Calculated properties

(11-20) Sc2GeN surface in P6_3/mmc, hexagonal, 8.0 Å slab; PET-OMat-S (machine-learned potential); γ_surf 1.3 J/m^2
HfSn2Se6 (hafnium tin selenide) in R-3, rhombohedral, two-dimensional structure, 2L; r²SCAN+D3(BJ); ionisation energy 6.4 eV
intermetallic Co3Cu in P-6m2, hexagonal; optB86b-vdW (remark: doubtful: it includes the strain energy of another functional's geometry); formation enthalpy 0.1 eV/atom
(110) intermetallic Pd8ZnIn2 surface in C2/m, monoclinic, 7.8 Å slab; r²SCAN+SOC; WF 4.5 eV
MgZn2F6 (magnesium zinc fluoride) in P-31m, trigonal, (10-10) surface, 4.4 Å slab; HSEsol; computed smallest direct gap 6.772 eV
AlGa6As4Sb3 in P1, triclinic, neutral antisite Ga on the As sublattice (site 3 of 4), 28-atom cell, chemical potentials of the pure elements; r²SCAN+D3(BJ)-ATM (remark: doubtful); energy of formation 1.9 eV
UAsS in I4/mmm, neutral As vacancy, 30-atom cell, from the pure elements; r²SCAN (remark: doubtful); energy of formation 1.1 eV
CaPS3 in C2/m, monoclinic; MS-B86bl (remark: doubtful: it includes the strain energy of another functional's geometry); formation enthalpy -1.0 eV/atom
intermetallic Ta4Nb4Pb in Imm2, orthorhombic; r²SCAN; formation enthalpy 0.1 eV/atom
(10-10) dimolybdenum carbide surface in P-31m, trigonal, 4.5 Å slab; HSE06; electronic density of states near the Fermi level (within about 0.2 eV) 0.708 states/eV per atom
(100) intermetallic NbPtPd4 surface in Cmmm, orthorhombic, 7.8 Å slab; PBEsol; γ_surf 2.2 J/m^2
(101) Mo4BSi surface in P4/mcc, tetragonal, 5.5 Å slab; LDA (remark: doubtful: it includes the strain energy of another functional's geometry); γ_surf 3.0 J/m^2
Mg2GeO4 in Pbam, (110) surface, 8.9 Å film; HSE06; computed smallest direct gap 3.117 eV [experiment: Mg2GeO4 (spinel, Fd-3m): optical gap 5.1 eV (film, spectroscopic ellipsometry)]
L12 AgCu3 in Pm-3m, (111) surface, 6.4 Å film; r²SCAN+rVV10 (remark: doubtful: the k-mesh, or the interpolation on it, may be too coarse); electronic density of states near the Fermi level (within about 0.2 eV) 0.557 states/eV per atom
ScCoP (scandium cobalt phosphide) in Pnma, orthorhombic, (010) surface, 5.6 Å slab; HISS (remark: doubtful: it includes the strain energy of another functional's geometry); γ_surf 2.1 J/m^2
Ba3ScTi2O9 (barium scandium titanium oxide) in P-3m1, trigonal, neutral antisite Sc on the Ti sublattice, 30-site supercell; vdW-DF-C09 (remark: doubtful); total magnetic moment per cell 0.047 μB
Ag2Cu in P-3m1, Ni substituting for Ag (site 2 of 3), 1 in 24; PBEsol; electronic density of states near the Fermi level (within about 0.4 eV) 0.309 states/eV per atom
intermetallic MnFeAl12 in Amm2, orthorhombic, neutral vacancy on the Al sublattice (next to 9 Al and 2 Mn), 28-atom cell, chemical potentials of the pure elements; BEEF-vdW (remark: doubtful: it includes the strain energy of another functional's geometry); energy of formation 1.9 eV
intermetallic FeRhCo2 in I-4m2, tetragonal, Ni atom occupying a Rh lattice site, sublattice concentration 1/8; PBEsol; electronic density of states near the Fermi level (within about 0.4 eV) 1.403 states/eV per atom; spin polarization P close to the Fermi level -9.98 %; total magnetic moment per cell 47.68 μB; largest single-site spin moment (m_max) 2.547 μB
intermetallic SrNi2Ga2, (001) slab, thickness t ≈ 9 Å (ordered-cell indices), Rh substitution at the outermost Ni sites; r²SCAN (remark: doubtful); electronic density of states near the Fermi level (within about 0.2 eV) 0.597 states/eV per atom
Ca3Ir2B (calcium iridium boride) in C2/c, monoclinic; PBEsol; computed bandgap energy 0.0 eV
V2Mn3Al in P4/mmm, Ti substituting for Mn (next to 6 Mn and 8 V), 1 in 12; PBEsol; electronic density of states near the Fermi level (within about 0.4 eV) 0.893 states/eV per atom; spin polarization P close to the Fermi level -26.25 %; total magnetic moment per cell 3.68 μB; largest single-site spin moment (m_max) 0.854 μB
Mg2VO4 (magnesium vanadium oxide) in Fd-3m, cubic, Nb atom occupying a vanadium lattice site, sublattice concentration 1/4; AM05+U; electronic density of states near the Fermi level (within about 0.4 eV) 0.269 states/eV per atom; spin polarization P close to the Fermi level 100 %; total magnetic moment per cell 4 μB; largest single-site spin moment (m_max) 1.404 μB
MgZn2Te3 (magnesium zinc telluride) in P2_1, monoclinic, Sb atom occupying a Mg lattice site, sublattice concentration 1/4; HSE06 (remark: doubtful); computed widest DOS gap near the Fermi level EF 0.515 eV
MgSb2F8, neutral vacancy on the F sublattice (site 3 of 3) in a sheet, 33-site supercell; r²SCAN (remark: doubtful); E_vac − E_CBM 3.6 eV
cuprous iodide, neutral antisite I on the Cu sublattice in a sheet, 36-site supercell; r²SCAN (remark: doubtful: a label or description may not fit the structure that was computed); vertical distance between the top and bottom atoms 6.696 Å; average outward relaxation of the first-neighbor shell around the defect 0.432 Å; largest atomic shift in the host crystal 2.787 Å
SnGe11 (tin germanide) in R3, rhombohedral, P atom occupying a Ge lattice site (site 2 of 7), sublattice concentration 1/44; MACE-MPA-0 (machine-learned potential); substitution energy 0.1 eV
intermetallic Nb3Rh in P4/mmm, tetragonal, neutral vacancy on the Nb sublattice (next to 8 Nb), 32-atom simulation cell, Nb-rich chemical potentials; PET-MAD-S 1.6 (machine-learned potential); energy of formation 2.2 eV
MoNiAl10 in R-3, Pd substituting for Ni, 1 in 4; r²SCAN; lattice constant a 4.904 Å; c 26.03 Å; average of the 12 shortest interatomic distances from the doping site 2.792 Å; lattice volume change on a per-atom basis 0.708 %
CaOF in C2/m, N substituting for O, 25% N; vdW-DF-cx; computed energy gap between occupied and unoccupied states 0.328 eV
Sr3HfAl2O9 in P-3m1, neutral Sr vacancy (site 2 of 2), 45-atom cell, from the pure elements; WC (remark: doubtful: it includes the strain energy of another functional's geometry); energy of formation 9.6 eV
(010) Ga2Ge2O7 surface in C2/m, monoclinic, 4.3 Å slab; HSE12; ionisation energy 8.0 eV